DFT results

Crystal & Symmetry & Case & Functional & Remark & Result \\
\hline
HfSnS2Te2 & P2/m & - & rev-vdW-DF2 & - & density of states within about 0.2 eV of the Fermi level 0.231 states/eV per atom \\
MgPbSSe & P-6m2, hexagonal & phosphorus on the sulfur site (next to 6 Mg), 1 in 8 & r²SCAN & doubtful: the moment doesn't fit the electron count, so bands are partly filled on this k-mesh & calculated widest gap near the Fermi level 0.703 eV; calculated gap between filled and empty levels 0.000 eV \\
TaSe2 & R-3m, rhombohedral & nanosheet, 4 layers & HSE06+D3(BJ) & - & density of states within about 0.2 eV of the Fermi level 0.460 states/eV per atom \\
(11-20) FrYO2 surface & P6_3/mmc, hexagonal & 5.3 Å film & r²SCAN+D3(BJ) & - & ionization potential 2.85 eV \\
Cu4GaTe5 & Cm & - & r²SCAN & - & lattice constant a 7.246 Å; lattice constant b 4.183 Å; lattice constant c 17.25 Å \\
In7Te10 & R32 & Ge substituting for Te (site 5 of 5), 1 in 20 & PBEsol & - & calculated widest gap near the Fermi level 0.695 eV; calculated gap between filled and empty levels 0.695 eV \\
RuNi3Si8 & Fmmm, orthorhombic & neutral silicon vacancy (site 1 of 2), 24-atom cell & PBEsol & - & density of states within about 0.4 eV of the Fermi level 0.317 states/eV per atom \\
HfW2O8 & P-3m1 & sheet, 3 layers & TASK & - & electron affinity 4.72 eV \\
Sn2Se3 & P-3m1 & - & rVV10 & - & density of states within about 0.2 eV of the Fermi level 0.458 states/eV per atom; shear modulus (Hill average) 13.63 GPa; Young's modulus (Hill average) 36.82 GPa; elastic constant C11 69.38 GPa; elastic constant C12 29.12 GPa; elastic constant C13 29.28 GPa \\
(11-20) NaICl2 surface & P6_3/mmc, hexagonal & 10.9 Å film & r²SCAN+rVV10 & doubtful: it includes the strain energy of another functional's geometry & surface energy 0.18 J/m² \\
(110) SrBiF5 surface & C2/c, monoclinic & 8.4 Å film & vdW-DF3-opt2 & - & electron affinity 2.30 eV \\
Heusler TiPd2Al & Fm-3m & Sc substituting for Ti, 1 in 8 & SevenNet-l3i5 (machine-learned potential) & - & substitution energy -0.78 eV \\
Nb2W2S7Te & P3m1, trigonal & tantalum on the tungsten site (site 2 of 2), 1 in 6 & HSE06+D3(BJ) & doubtful: the cells may differ in a second way, such as a distortion that only some of them made, so their differences needn't come from the stated change & density of states within about 0.4 eV of the Fermi level 0.366 states/eV per atom \\
Au4Ag & I4/mmm, tetragonal & neutral native silver interstitial, 25-atom cell, Ag-rich & r²SCAN & - & defect formation energy 3.31 eV \\
(101) Zr2N2O surface & I4/mmm, tetragonal & 7.5 Å film & HISS & - & ionization potential 5.96 eV \\
YSc3Al2N6 & Cm & - & r²SCAN & - & bulk modulus 206 GPa \\
Al2SiSe & I-42d, tetragonal & - & MACE-MPA-0 (machine-learned potential) & - & volume 23.5 Å³ per atom \\
PdNb2Se6 & C2/m & neutral Nb interstitial, 27-atom cell, from the pure elements & LDA & doubtful: it includes the strain energy of another functional's geometry & defect formation energy -0.07 eV \\
Ga6Te3SeS2 & Cm, monoclinic & - & r²SCAN+D3(BJ) & - & volume 27.3 Å³ per atom \\
Mn2FePtNi6Pd2 & P1, triclinic & - & r²SCAN & - & net moment 1.34 μB per atom \\
(100) LaNi2SnP surface & P4/nmm, tetragonal & 8.5 Å film & HSEsol & - & density of states within about 0.2 eV of the Fermi level 0.510 states/eV per atom \\
Co2HfSi2 & I4/mmm, tetragonal & rhodium on the silicon site, 1 in 10 & PBEsol & - & density of states within about 0.4 eV of the Fermi level 0.608 states/eV per atom \\
BeO & P42/mnm & Ru substituting for Be, 1 in 16 & HSE06 & doubtful: two programs disagree under PBEsol & largest spin moment on one atom 1.544 μB \\
HfWCr4 & F-43m, cubic & neutral tungsten vacancy, 24-atom cell, from the pure elements & HSE06 & doubtful: it includes the strain energy of another functional's geometry & defect formation energy 4.73 eV \\